DFT results

Calculations on a 2D form of Bi2Sb2S3Te3 with hybrid DFT (HSE06) (remark: doubtful) yield an EA of 5.04 eV.
Calculations on the (0001) surface of corundum-type In2O3 (R-3c) (7.4 Å film) with DFT (PBE) yield an EA of 5.01 eV. In the lab, In2O3 (Ia-3) shows an electron affinity of 4.5 eV.